When In and Pd on each other's sites in LaPdIn4 (space group Cmcm, No. 63) (charge: 0) is calculated with r2SCAN meta-GGA, the energy to exchange two nearby atoms is 1.18 eV.
When Bi and La on each other's sites in La2BiO2 (space group I4/mmm, No. 139) (charge: 0) is calculated with r2SCAN meta-GGA, the energy to exchange two nearby atoms is 7.67 eV.
When Cu and Sr on each other's sites in SrCu2O2 (space group I41/amd) (charge: 0) is calculated with r2SCAN meta-GGA (remark: ends as another defect, in which an exchanged atom lies far from the site that it was given), the energy to exchange two nearby atoms is 2.07 eV.
We ran r2SCAN+rVV10 on Cl and H on each other's sites in LuHCl (space group R-3m, No. 166) (charge: 0) and found that its energy to exchange two nearby atoms is 4.06 eV.
When Co and Cu on each other's sites in CaCu3Co4O12 (space group Im-3, No. 204) (charge: 0) is calculated with r2SCAN+U, the energy to exchange two nearby atoms is 0.48 eV.
We ran r2SCAN meta-GGA on Ga and Sr on each other's sites in SrGa2As2 (space group P2/m) (charge: 0) and found that its energy to exchange two nearby atoms is 1.78 eV.
We ran r2SCAN meta-GGA on Co and Si on each other's sites in B20 cobalt monosilicide (space group P213, No. 198) (charge: 0) and found that its energy to exchange two nearby atoms is 3.75 eV.
When S and Se on each other's sites in ordered MgSe0.5S0.5 (space group R-3m, No. 166) (charge: 0) is calculated with r2SCAN meta-GGA, the energy to exchange two nearby atoms is 0.01 eV.
When Pt and S on each other's sites in PtS2 (platinum disulfide) (space group R-3m, No. 166) (charge: 0) is calculated with r2SCAN+rVV10, the energy to exchange two nearby atoms is 4.08 eV.
When Au and Ba on each other's sites in BaAu2P4 (space group Fddd) (charge: 0) is calculated with r2SCAN meta-GGA (remark: ends as another defect, in which an exchanged atom lies far from the site that it was given), the energy to exchange two nearby atoms is 3.72 eV.
When Bi and Ti on each other's sites in TiBi2 (space group Fddd) (charge: 0) is calculated with r2SCAN meta-GGA, the energy to exchange two nearby atoms is 2.60 eV.
We ran r2SCAN meta-GGA on Au and In on each other's sites in LaAuIn (space group P-62m) (charge: 0) and found that its energy to exchange two nearby atoms is 0.86 eV.
When Hg and Sn on each other's sites in EuHgSn (space group P63mc, No. 186) (charge: 0) is calculated with r2SCAN meta-GGA, the energy to exchange two nearby atoms is 0.54 eV.
When Sc and W on each other's sites in Sc2WO6 (space group P42/mnm, No. 136) (charge: 0) is calculated with r2SCAN meta-GGA, the energy to exchange two nearby atoms is 0.93 eV.
When Te and Y on each other's sites in YTe3 (space group Cmcm) (charge: 0) is calculated with r2SCAN+rVV10, the energy to exchange two nearby atoms is 1.85 eV.
We ran r2SCAN+U on Ca and Mn on each other's sites in orthorhombic Ca3Mn2O7 (space group Cmc21, No. 36) (charge: 0) and found that its energy to exchange two nearby atoms is 3.95 eV.
When Co and Mn on each other's sites in MnCoGe (space group Pnma, No. 62) (charge: 0) is calculated with r2SCAN meta-GGA, the energy to exchange two nearby atoms is 1.37 eV.
When Ti and V on each other's sites in Sr3TiVO7 (space group I4mm) (charge: 0) is calculated with r2SCAN+U, the energy to exchange two nearby atoms is -0.21 eV.
We ran r2SCAN meta-GGA on Cu and Dy on each other's sites in Dy2CuB8O16 (space group P21/c, No. 14) (charge: 0) and found that its energy to exchange two nearby atoms is 2.99 eV.
We ran r2SCAN+rVV10 on Hg and Te on each other's sites in cinnabar-type mercury telluride (charge: 0) and found that its energy to exchange two nearby atoms is 2.04 eV.
When S and Sn on each other's sites in SnS (tin monosulfide) (space group Cmcm, No. 63) (charge: 0) is calculated with r2SCAN+rVV10 (remark: ends as another defect, in which an exchanged atom lies far from the site that it was given), the energy to exchange two nearby atoms is 2.67 eV.
When Mo and S on each other's sites in 2H-MoS2 (space group P63/mmc) (charge: 0) is calculated with r2SCAN+rVV10 (remark: ends as another defect, in which an exchanged atom lies far from the site that it was given), the energy to exchange two nearby atoms is 8.53 eV.
We ran r2SCAN meta-GGA on Hf and Si on each other's sites in Ru2HfSi (space group Fm-3m, No. 225) (charge: 0) and found that its energy to exchange two nearby atoms is 1.21 eV.
When C and O on each other's sites in C34H18O20Sr5 (space group P-1, No. 2) (charge: 0) is calculated with r2SCAN+rVV10 (remark: ends as another defect, in which an exchanged atom lies far from the site that it was given), the energy to exchange two nearby atoms is 3.00 eV.
When Pr and U on each other's sites in Pr3UO6Cl3 (space group P63/m) (charge: 0) is calculated with r2SCAN meta-GGA, the energy to exchange two nearby atoms is 4.07 eV.
When Si and Sr on each other's sites in SrSi2O5 (space group Cmce, No. 64) (charge: 0) is calculated with r2SCAN meta-GGA (remark: ends as another defect, in which an exchanged atom lies far from the site that it was given), the energy to exchange two nearby atoms is 7.71 eV.
We ran r2SCAN meta-GGA on Zn and Zr on each other's sites in Zr3Zn3C (space group Fd-3m, No. 227) (charge: 0) and found that its energy to exchange two nearby atoms is 3.50 eV.
When Ag and In on each other's sites in chalcopyrite silver indium sulfide (charge: 0) is calculated with r2SCAN meta-GGA, the energy to exchange two nearby atoms is 1.24 eV.
When Ge and Hf on each other's sites in Hf3Ge (space group P42/n, No. 86) (charge: 0) is calculated with r2SCAN meta-GGA, the energy to exchange two nearby atoms is 3.27 eV.
When Nb and S on each other's sites in Nb3S4 (space group P63/m, No. 176) (charge: 0) is calculated with r2SCAN meta-GGA, the energy to exchange two nearby atoms is 7.76 eV.
We ran r2SCAN+rVV10 on O and Se on each other's sites in Se2O5 (diselenium pentoxide) (space group P21/c, No. 14) (charge: 0) (remark: ends as another defect, in which an exchanged atom lies far from the site that it was given) and found that its energy to exchange two nearby atoms is 3.43 eV.
When Fe and Mn on each other's sites in Fe2MnAl (space group I4mm) (charge: 0) is calculated with r2SCAN meta-GGA, the energy to exchange two nearby atoms is 0.11 eV.